Simulation summary

According to r²SCAN+rVV10, the band of the Si-H stretch of SiH bonded to three Mo (one mode per cell) at the reacting site before the step Cl* + SiH3* → SiH3Cl (earlier: SiH3Cl dissociates at its bond to Cl) on pristine Mo(110) (1.1 nm² supercell) (remark: such values missed their lab check in r2SCAN+rVV10) has a wave number (harmonic) of 2196 cm-1, an anharmonic wavenumber estimated from a Morse potential of 2115 cm-1 and a harmonic vibrational frequency upon H-to-D isotopic substitution of 1581 cm-1.
At the r²SCAN+rVV10 level, wurtzite GaN with Zn on 37.5% of the cation sites and Mo on 12.5% of the cation sites (stress-free, one quasi-random Ga24Zn18Mo6N48 cell) shows an ECN of N of 3.7 and an average bond distance of N to its bonded neighbors of 1.952 angstrom.
At the CCSD(T)//ωB97X-D3(BJ) level, the gas-phase dissociative ionization e⁻ + Htriaz → (CH3)2CHNN⁺ (as loosely held pieces) + NHiPr + 2 e⁻ (parent molecule: 1,3-diisopropyltriazene) shows a 0 K thermochemical limit for the reaction of 8.38 eV.
At the PBEsol ΔSCF on r²SCAN geometries level, a Ti atom (bonded to 5 N at 2.04 to 2.15 Å and 1 O at 2.23 Å; bonded to the added O; 2.3 Å into the electrode from the electrode's outer plane that the polarization points towards) at O on N's site (3.5 Å into the electrode from the electrode's outer plane that the polarization points towards) in a stack of orthorhombic Hf0.5Zr0.5O2 between TiN(111) electrodes with 5.6 more O per nm² (remark: atoms' shifts narrowly missed their lab check; one small model of the interface; the oxide has a head-to-head domain wall) shows a Fermi-level-referenced Ti 2p3/2 binding energy (calibrated with one measured line) of 455.53 eV, a Ti 2p BE shift vs. the mean BE inside the defect-free electrode of -0.06 eV, an initial-state component of the Ti 2p binding-energy shift, referenced to the average peak position inside the electrode in the defect-free structure of -0.05 eV and a Ti 2p BE shift due to core-hole screening, relative to the mean line inside the electrode with the defect absent of -0.01 eV.
At the PBEsol on r²SCAN geometries level, Rhᵢ diffusion in Ta (space group Im3̄m, No. 229) (remark: not checked against measurements; activation energies built on it missed their lab check) shows a migration energy along [010] of 0.07 eV and an activation energy for migration in three dimensions of 0.07 eV.
At the harmonic transition-state theory on rev-vdW-DF2 level, Si₃H₈* → SiH₃SiH₂* + SiH₃* on Br-precovered, Si-terminated TaSi₂(101̄2) (7.9 Br/nm²) (1.53 nm² surface supercell) (remark: this method missed its lab check on clean surfaces' barriers; the layer has a lower arrangement that the search missed; the surface itself rearranges; the layer rearranges into a higher form than its reference, and a lower one may exist; may include a further rebuilding of the surface; only an estimate, as no saddle converged) shows a decadic logarithm of the reactive sticking coefficient at 300 °C in the absence of blocking by the layer of -26.0.
According to BEEF-vdW + harmonic transition-state theory on rescaled rev-vdW-DF2 geometries and vibrations, inward diffusion of F at the Si-terminated NiSi2(111) surface (the most weakly bound atom of an adsorbed layer of 9.8 F atoms/nm² (5 per cell), with the others left on the surface, from its most stable site on the surface to that up to 2.58 Å deep) (remark: not checked against measurements; metastable, as a structure with another adatom moved lies lower; a lower minimum on the outer side makes the barrier from there higher; the saddle leads to a state with another adatom moved) has a log₁₀(k/s⁻¹) at 200 °C of -11.8, a log₁₀(k/s⁻¹) at 300 °C of -7.6 and a log₁₀(k/s⁻¹) at 400 °C of -4.7.
At the r²SCAN+rVV10 level, the reaction PH2C(CH3)3(g) → PHC(CH3)3* + H* (dissociative adsorption; PHC(CH3)3 goes to the In atom and H to the As atom) at two bonded surface atoms (bare In and bare As) on clean InAs(110) surface (surface cell area 1.57 nm²) shows a R(P-In) in the transition-state geometry, new bond of 2.56 angstrom, a R(H-As) in the transition-state geometry, new bond of 1.71 angstrom, a TS bond length of the P–H bond that is cleaved of 1.89 angstrom and a lower bound on the imaginary mode frequency at the first-order saddle point of 668 cm-1.
According to HISS, a defect pair of a tungsten atom occupying a hafnium lattice site and an oxygen vacancy in monoclinic HfO₂ (O site type: 4 × Hf at mean 2.20 Å, spin polarization 2 μB at q = 0 and 3 μB at q = -1, metastable minimum used for q = -1) has a mass-weighted displacement ΔQ between charge states 0 and -1 of 2.67 amu^½ Å and a maximum ionic displacement between the 0 and -1 charge states of 0.13 angstrom.
According to r²SCAN ΔSCF, a defect pair of substitutional gallium and substitutional phosphorus in Ge (at the measured lattice, charge 0, atom: Ga with 1 P at 2.41 Å and 3 Ge at 2.43 to 2.44 Å, part of the defect) (remark: such values missed their lab check, which had only other elements; one k-point can split like atoms by about 0.3 eV) has a Ga 2p core-level shift with respect to Ga_Ge in the -1 charge state of 0.55 eV, an initial-state term of ΔEB(Ga 2p) (reference: Ga on the Ge site, defect charge -1) of 0.48 eV and a final-state component of the Ga 2p CLS (vs. Ga_Ge with q = -1) of 0.07 eV.
According to RPBE//rev-vdW-DF2, HI adsorbed on PF₃-precovered Ru(0001) with 2.9 PF₃ per nm² (1.02 nm² surface supercell) (remark: the same calculation in rev-vdW-DF2 missed its lab check on clean surfaces) has a chemisorption or physisorption energy (negative if bound) of -0.18 eV.
At the r²SCAN+rVV10 level, the reaction N(g) → N(surface) on N-covered Nb(110) at a coverage of 13.0 N atoms/nm², starting from the clean surface (surface unit cell of 0.92 nm²) (remark: this method missed its lab check; a rebuilt layer, which a real surface needn't reach) shows an integral reaction energy at this coverage, averaged from zero coverage of -7.67 eV.
At the rev-vdW-DF2 level, Sc in place of one Rh atom 2.2 Å below the stepped Rh(211) surface shows a height h of Sc above the top atoms of the bare surface of -2.17 angstrom, an off-site displacement of Sc of 0.07 angstrom, a distance between Sc and the closest Rh atom of 2.60 angstrom, a QTAIM charge of Sc of 1.44 e and a maximum relaxation distance of any host atom of 0.06 angstrom.
At the LAK on r²SCAN geometries level, a Zn atom (bonded to 4 O; 2.43 Å from the defect) at interstitial H (charge +1; as a hydroxyl; nearest metals Zn at 2.4 Å, In at 2.6 Å, In at 2.7 Å, Zn at 2.9 Å and Zn at 3.0 Å) in amorphous mixed oxide of indium, gallium and zinc in the atomic proportions 1:1:2 (remark: such values missed their lab check; a learned potential made the glass; the sign means little, as η is near 1) shows a nuclear quadrupole coupling constant C_Q of ⁶⁷Zn of -16.4 MHz.
According to r²SCAN on HSE06 geometries, Al on Ga's site next to Fe on Ga's site in beta-Ga2O3 (space group C2/m) (charge +1, spin 2, on the Ga site with 6 O at a mean 2.00 Å and the Ga site with 6 O at a mean 2.00 Å, about C1 symmetry, nucleus: O with 2 Ga at 1.87 to 1.99 Å, 1 Al at 1.97 Å and 1 Fe at 2.18 Å, 2.18 Å from the atom with the most spin) (remark: the ground state is unsure) has a nuclear quadrupole coupling constant of ¹⁷O of -2.37 MHz and a net spin within the atom's Voronoi cell of 0.094 electrons.
According to r²SCAN+rVV10//rev-vdW-DF2, the reaction 2 Ni(PF3)4(g) + 27 AlH3(N(CH3)3)(g) → Ni2Al3(s) + 24 AlF(g) + 27 N(CH3)3(g) + 57/2 H2(g) + 8 PH3(g) (remark: this method missed its lab check, putting depositions too far uphill) has an electronic energy of reaction of 25.09 eV, a Gibbs free energy change at 200 °C for gaseous reactants and products each at 1 bar of -16.11 eV, a Gibbs free energy change at 300 °C for gaseous reactants and products each at 1 bar of -24.12 eV and a Gibbs free energy change at 400 °C for gaseous reactants and products each at 1 bar of -32.11 eV.
According to r²SCAN+rVV10, one Ar atom in ZrSiO₄ (amorphous) (at one cell's bottleneck, in a ring of 3 Zr, 4 Si and 7 O atoms, centred 1.46 Å from the nearest atom of the undisturbed glass, closest contact Ar to O 2.47 Å) (remark: not checked against measurements; a learned potential made the glass; bonds of the glass change) has a permeation barrier (highest point on the lowest-barrier path through the glass, relative to the free gas) of 2.96 eV, a percolation barrier for diffusion through the glass, measured from the deepest site of 3.08 eV and a zero-point energy (ZPE) correction to the energy barrier for permeation of 0.03 eV.
According to DD-PBE0 on HSE06 geometries, a defect pair of substitutional nitrogen and substitutional sulfur in diamond (C) (charge +2, spin 1/2, about C3v symmetry, nucleus: N with 3 C at 1.49 Å and 1 S at 1.98 Å, part of the defect and with the most spin) has an isotropic ¹⁴N hfcc of 93.3 MHz, a dipolar hyperfine coupling T of ¹⁴N (A∥ = A_iso + 2T) of 28.0 MHz, a ¹⁴N nuclear quadrupole coupling constant of -2.46 MHz and a net spin within the atom's Voronoi cell of 0.442 electrons.
At the DFT-r2SCAN level, an In atom (bonded to 6 O at 2.08 to 2.43 Å) in amorphous In-Zn-O with In:Zn = 2:1 (defect-free, melt-quenched sample 4) (remark: such values missed their lab check, which had only other elements; a learned potential made the glass) shows an indium-115 quadrupolar coupling C_Q of -273 MHz and an electric field gradient asymmetry parameter of 0.83.
At the r²SCAN on HSE06 geometries level, a defect pair of an arsenic atom occupying a germanium lattice site and a nitrogen atom occupying an oxygen lattice site in rutile GeO₂ (charge +1, spin 1/2, about Cs symmetry, nucleus: O with 1 As at 1.86 Å and 2 Ge at 1.93 Å, 2.63 Å from the atom with the most spin, mean of 2 alike) shows a nuclear quadrupole coupling constant of ¹⁷O of 8.30 MHz and a net spin within the atom's Voronoi cell of 0.026 electrons.
At the HSE06 on r²SCAN geometries level, an In atom (with a share of the trapped electrons; neighbours O at 2.18, 2.19, 2.20 and 2.46 Å; nearest metal Zn at 2.54 Å; 3.93 Å from the defect) at interstitial H (charge -1; as a hydroxyl; nearest metals Zn at 2.3 Å, Zn at 2.5 Å, In at 2.6 Å, In at 2.6 Å and In at 2.8 Å) in amorphous In-Zn oxide (In:Zn = 1:2) (remark: such values missed their lab check, which had only other elements; a learned potential made the glass; it may ionize in a larger cell; metals trap two of the electrons, and in HSE06 such forms are almost never as stable as charge +1; includes a lasting rearrangement of the glass) shows an indium-115 quadrupolar coupling C_Q of -286 MHz and an electric field gradient asymmetry parameter of 0.21.
According to r²SCAN+rVV10, the band of the antisymmetric Ge-H stretch of GeH2 bonded to two Ge (one mode per cell) at the reacting site after the step Ge2H6(g) → Ge2H5* + H* (at neighbouring atoms of two dimers in one row (bare Si and bare Ge)) on bare Si(001)-2×1 (2.4 nm² supercell) (remark: not checked against measurements; the product may have lower forms) has a surface-normal component of the infrared intensity per cell of 3.4 km/mol.
At the PBEsol ΔSCF on r²SCAN+rVV10 geometries level, a surface Zn atom (bonded to 3 O, and to O of the adsorbate; 0.1 Å above the adsorbate-free surface's top heavy atom) beside reacted acetic acid (split into C2H3O2 (on Zn) and H (on O)) on wurtzite (B4) ZnO with a bare (101̄0) surface (coverage 0.75 × 10¹⁴ cm⁻²) (remark: other products may be lower) shows a Zn 2p3/2 CLS relative to the substrate component of 0.02 eV.
According to DLPNO-CCSD(T)/CBS//B3LYP-D4 plus ωB97M-V/SMD solvation, Si–O bond cleavage in Si(OSiH₃)F₂-OSiH₃ (a cluster model of SiO₂) by H₃PO₄ in aqueous solution (no additional explicit waters, 1 M etchant, associative pathway) (remark: this method missed its lab check; the change with temperature is unreliable) has a per-bond log10 TST rate (rate in s⁻¹) for 1 M etchant at T = 80 °C of 0.3 and a per-bond log10 TST rate (rate in s⁻¹) for 1 M etchant at T = 160 °C of 0.8.